low-density amorphous structure of InGaZnO$_4$ at 5.24 grams per cubic centimetre, Ga atom (neighbours O at 1.79, 1.82 and 1.82 Å; nearest metal Ga at 3.27 Å; 1.83 Å from the defect) at an O vacancy (charge +1; the missing O was bonded to 2 Ga and 1 Zn; nearest metals Ga at 1.7 Å, Ga at 1.8 Å, Zn at 3.3 Å, Ga at 3.9 Å and In at 3.9 Å) by r2SCAN (remark: a learned potential made the glass; this form is never the stable one in HSE06) → s-channel spin population in the atom's projector augmented-wave sphere 0.017 electrons, atomic p spin population (PAW sphere) 0.032 electrons, d-orbital spin population in the atom's PAW sphere 0.011 electrons